compound	symmetry	theory	remark	energy of mixing from Nb2Pt3 and Nb2Pd3 in the I4/mmm structure [meV/atom]
Nb2Pd2Pt	Cmcm, #63	WC	doubtful: it includes the strain energy of another functional's geometry	16.86